## (010) orthorhombic TiVSi₄ surface (Amm2), film thickness 6.9 Å
PBEsol results
work function φ: 4.6 eV